Calculated properties

According to PBE0-D3(BJ), the gas-phase reaction AlF2I → AlF2 + I (remark: not checked against measurements) has an enthalpy of reaction at 298 K of 326.9 kJ/mol and a reaction entropy at 298 K and 1 bar of 127 J/(mol K).
At the detailed balance with unit sticking on r²SCAN+rVV10//rev-vdW-DF2 level, cyclo[CH2CH2CH2CH2CH2CH2] on Ru/Si-terminated CsCl-type RuSi(110) (remark: the same calculation in rev-vdW-DF2 missed its lab check on binding energies) shows a log10 k_des (s⁻¹) at 200 °C of 8.9, a log10 k_des (s⁻¹) at 300 °C of 10.0 and a log10 k_des (s⁻¹) at 400 °C of 10.7.
At the HSE06 ΔSCF level, a Hf atom (bonded to 5 O at 1.97 to 2.18 Å; 4.4 Å into the amorphous HfO2 from the interface) in a stack of a-HfO2/a-InGa3Zn2O8 stack (remark: atoms' shifts narrowly missed their lab check; one small model of the interface; the frozen core made Hf's shifts 21% too large in test molecules) shows a ΔBE(Hf 4f) vs. the amorphous HfO2 interior mean of -0.12 eV.
At the r2SCAN meta-GGA level, S substituting for Ti at the coincidence interface of C54 TiSi2(001) with Ru(0001) (area per solute atom 0.79 nm², surface unit cell ratio 1:3, rotation angle 29.9°, Ru strain 2% and 1.4%, axis convention a < b < c) (remark: not checked against measurements; an idealized interface, with no sites tried inside the Ru; the conductor would break within itself first) shows a substitutional-solute segregation energy to the TiSi2 fracture surface from bulk TiSi2 (negative for favorable segregation) of -5.30 eV.
At the r2SCAN meta-GGA level, Sb on Ti's site in amorphous Ti42C17N41 (mean over sites) (remark: a learned potential made the glass) shows a QTAIM charge of Sb of 1.41 e, a V_Bader(Sb) of 15.5 Å³, an on-site magnetic moment of Sb of 0.0 μB and a first-neighbour distance of the Sb atom of 2.06 Å.
According to GGA-PBEsol, zinc blende ZnO (at its own relaxed lattice constants) has a unit-cell edge length a of 4.548 Å.
According to r2SCAN meta-GGA, an excess nitrogen atom in a-Ti42Si8N50 (in one cell, at the highest saddle of the easiest endless path, with nearby atoms N 1.39, Ti 2.02, Ti 2.02, Ti 2.13, Ti 2.17 Å away, without zero-point energy) (remark: not checked against measurements; exchange with the host's own atoms wasn't searched, and may be easier; for H in metallic glasses such barriers are mostly above the measured ones; a learned potential made the glass) has an overall activation barrier per atom for permeation from N2 in the gas phase of 1.38 eV.
According to ωB97X-D3(BJ), the transition state of the gas-phase reaction Zr(N(CH3)2)4 + cyclo[OSiH2OSiH2] → Zr(OSiH2OSiH2N(CH3)2)(N(CH3)2)3 (singlet path, step 2 of 2; second reactant: a molecular model of a siloxane ring of two Si; surface modeled: silica) has a Si–N distance (bond formed in the reaction) of 1.88 Å and a Mayer bond index of the Si-N bond that the reaction creates of 0.75.
According to r²SCAN on r²SCAN+rVV10 geometries, intact adsorbed RuO4 on bare Rh(111) (coverage 1.01 per nm²) (remark: partly dissociated, with a bond stretched by over 18%; at best metastable, as a reacted form is lower) has a work function (WF) of the surface with the adsorbed species of 5.63 eV.
At the rev-vdW-DF2 level, the loss of one Cl atom from adsorbed MoO2Cl2 to the Mo(110) surface, leaving MoO2Cl* and Cl*, at a CH3 precoverage of 3.6 per nm² (supercell area of 1.12 nm²) shows a Mo–Cl distance in the transition state, breaking bond of 3.53 Å, a magnitude of the TS imaginary frequency with the slab atoms held fixed of 60 cm-1, a net Bader charge of the adsorbate at the transition state of -2.45 e and a zero-point energy contribution to the forward activation barrier of -0.01 eV.
According to r2SCAN meta-GGA, an O atom (bonded to 2 In and 1 Ga; 2.86 Å from the defect) at an O vacancy holding two H (charge +2; as one H on metal and a hydroxyl; the missing O was bonded to 3 In and 1 Zn; nearest metals Zn at 1.7 Å, In at 2.2 Å, In at 2.3 Å, In at 2.5 Å and Zn at 3.0 Å) in non-crystalline InGaZnO4 (remark: such values missed their lab check; a learned potential made the glass) has a ¹⁷O QCC (C_Q) of 5.79 MHz and an asymmetry η_Q of the quadrupole coupling tensor of 0.44.
According to RPBE//r²SCAN+rVV10, the etch reaction ZrF4(s) + 3 CH4(g) → ZrF(CH3)3(g) + 3 HF(g) of bulk ZrF4 in C2/c (remark: only r2SCAN+rVV10 has a lab check's verdict) has a net reaction energy per atom removed of 7.63 eV.